Calculated properties

| crystal | symmetry | functional | remark | bulk over shear modulus | longitudinal sound speed [km/s] | transverse sound speed [km/s] | mean sound speed [km/s] | Debye temperature [K] | minimum lattice thermal conductivity [W/(m K)] |
|---|---|---|---|---|---|---|---|---|---|
| C15H7FO2 | P-1, no. 2 | r2SCAN+rVV10 | - | 2.56 | 3.60 | 1.83 | 2.05 | 283 | 0.87 |
| Cd1 Sn1 Te4 Tl2 | I-42m, no. 121 | r2SCAN+rVV10 | - | 1.80 | 2.52 | 1.42 | 1.58 | 148 | 0.29 |
| Zn(IO3)2·2H2O | P-1, no. 2 | r2SCAN+rVV10 | - | 1.65 | 3.87 | 2.24 | 2.49 | 331 | 0.93 |
| SrPtIn | Pnma | DFT-r2SCAN | metallic, and in good metals electrons carry most of the heat | 2.56 | 3.46 | 1.75 | 1.96 | 201 | 0.46 |